## cubic Sc<sub>6</sub>Ir<sub>7</sub>Ga<sub>16</sub> in Fm-3m
DFT-r2SCAN results
electrons per atom (filled shells, Ga 4p): 2.2
band centre from the Fermi level (filled shells, Ga 4p): -4.07 eV

## MnCo3Pt12 in P4/mmm
DFT-r2SCAN results
mean Bader basin volume (Mn): 9.5 Å³
mean Bader basin volume (Co): 9.8 Å³
mean Bader basin volume (Pt): 16.3 Å³

## CuFe3Cr8S16 in P-4m2
DFT-r2SCAN results
electrons per atom (filled shells, S 3p): 4.7
band centre from the Fermi level (filled shells, S 3p): -3.74 eV

## monoclinic Ca<sub>3</sub>GaN<sub>3</sub> in P2<sub>1</sub>/c
r2SCAN shifted to the HSE06 gap results
refractive index at 589 nm (at 32° from c): 2.40
refractive index at 589 nm (at 36° from a): 2.43
refractive index at 589 nm (along b): 2.43

## triclinic LiVCl<sub>4</sub> in P-1
r2SCAN+U+rVV10 results
hole mass (at 8° from a): 2.3 m_e
hole mass (at 14° from c): 4.6 m_e
hole mass (at 12° from the normal to the ac plane): 22 m_e

## tetragonal La<sub>2</sub>Ni<sub>3</sub>RuSb<sub>4</sub> in P-4m2
DFT-r2SCAN results
states at the Fermi level: 0.46 per eV per atom

## tetragonal CoCrS<sub>2</sub> in P-4m2
r2SCAN+rVV10 results
states at the Fermi level per eV per atom of its element (Co 3d): 0.54
states at the Fermi level per eV per atom of its element (Cr 3d): 0.27
states at the Fermi level per eV per atom of its element (S 3p): 0.057

## tetragonal Hf<sub>2</sub>MnCoIr<sub>2</sub>Al<sub>2</sub> in P-4m2
DFT-r2SCAN results
mean Bader charge (Hf): 1.59 e
mean Bader charge (Mn): 0.07 e
mean Bader charge (Co): -0.55 e
mean Bader charge (Ir): -2.98 e
mean Bader charge (Al): 1.63 e

## orthorhombic CuInHfTe<sub>2</sub>S in Cmcm
DFT-r2SCAN results
mean Bader charge (Cu): 0.30 e
mean Bader charge (In): 0.66 e
mean Bader charge (Hf): 1.93 e
mean Bader charge (Te): -0.86 e
mean Bader charge (S): -1.16 e

## tetragonal UCu<sub>2</sub>Si<sub>2</sub> in I4/mmm
DFT-r2SCAN results
resistivity times mean free path along worst axis: 41.0 ×10⁻¹⁶ Ω m²

## triclinic MgMnP<sub>2</sub>O<sub>7</sub> in P-1
r2SCAN+U results
hole mass (along [1−10]): 6.6 m_e

## BaAg6Sn4 in P-6m2
DFT-r2SCAN results
unscreened plasma energy of free electrons: 4.67 eV
least unscreened plasma energy over polarisations: 4.34 eV
lowest plasmon: 10.84 eV
plasmonic quality −ε1/ε2 at 633 nm: 0.89
sunlight absorbed by an opaque piece: 30 %
daylight through a 10 nm film: 33 %

## kappa-Hf<sub>9</sub>Re<sub>4</sub>B
DFT-r2SCAN results
states at the Fermi level: 0.55 per eV per atom

## monoclinic C<sub>15</sub>H<sub>11</sub>BF<sub>2</sub>N<sub>2</sub> in C2/c
r2SCAN+rVV10 results
distance to the next valence band: 0.00 eV

## tetragonal Sr<sub>2</sub>Pt<sub>4</sub>ZnGe<sub>3</sub> in P-4m2
DFT-r2SCAN results
bulk modulus: 111 GPa

## tetragonal LiAlI<sub>4</sub> in I-4
r2SCAN+rVV10 results
mean electron effective mass: 0.92 electron masses

## GdFeO3 in Pnma
r2SCAN+U results
hole mass (along a): 2.2 m_e
hole mass (along b): 2.2 m_e
hole mass (along c): 2.3 m_e

## triclinic NiCoO<sub>3</sub> in P-1
r2SCAN+U results
formation energy: -1.04 eV per atom

## tetragonal Sc<sub>3</sub>Ga<sub>2</sub>Ge<sub>3</sub> in I4cm
DFT-r2SCAN results
resistivity times mean free path along worst axis: 26.1 ×10⁻¹⁶ Ω m²

## GaBi2 in P6/mmm
r2SCAN+rVV10 results
volume: 28.8 Å³ per atom

## monoclinic K<sub>2</sub>AmCl<sub>8</sub> in C2/m
r2SCAN+rVV10 shifted to the HSE06 gap results
refractive index at 589 nm (along b): 1.84
refractive index at 589 nm (at 9° from a): 1.83
refractive index at 589 nm (nearly perpendicular to the ab plane): 2.18

## tetragonal Li<sub>2</sub>SrOs<sub>2</sub>O<sub>7</sub> in I4/mmm
DFT-r2SCAN results
mean spins with what they induce (Os): 2.25 μB

## BiRe2O6 in C2/c
DFT-r2SCAN results
interband ε2 (3 eV): 4.1
interband ε2 (5 eV): 5.2

## triclinic Cr<sub>4</sub>Al<sub>8</sub>Si<sub>3</sub> in P-1
DFT-r2SCAN results
resistivity times mean free path along worst axis: 131 ×10⁻¹⁶ Ω m²

## Cr2GeN in R-3m
DFT-r2SCAN results
states at the Fermi level: 0.48 per eV per atom

## monoclinic MnNi<sub>2</sub>Pd<sub>6</sub> in C2/m
DFT-r2SCAN results
states at the Fermi level per eV per atom of its element (Mn 3d): 0.13
states at the Fermi level per eV per atom of its element (Ni 3d): 0.80
states at the Fermi level per eV per atom of its element (Pd 4d): 0.39

## orthorhombic K<sub>2</sub>PdBrCl<sub>3</sub> in Amm2
r2SCAN+rVV10 results
calculated band gap: 1.51 eV

## tetragonal Ti<sub>4</sub>NiIr in P4/mmm
DFT-r2SCAN results
reflectance (450 nm): 53 %
reflectance (550 nm): 59 %
reflectance (633 nm): 58 %
reflectance (650 nm): 57 %

## Ca2YNi9 in R-3m
DFT-r2SCAN results
shear modulus: 57.2 GPa
Young's modulus: 149 GPa
Poisson ratio: 0.30
density: 6.84 g/cm³
hydrostatic bulk modulus: 125 GPa
universal anisotropy index: 0.22

## LiAcIrO5 in C2/c
DFT-r2SCAN results
sizes of spin moments (with spin-orbit coupling, Ir): 0.95 μB

## cubic Mn<sub>2</sub>FeSi in F-43m
DFT-r2SCAN results
wavelength (dip in reflectance): 460 nm
reflectance (dip in reflectance): 49 %

## tetragonal ordered YMg<sub>0.75</sub>Cd<sub>0.25</sub> in P4/mmm
DFT-r2SCAN results
colour CIELAB (L*): 77
colour CIELAB (a*): 2
colour CIELAB (b*): -1
colour CIELAB (C*): 2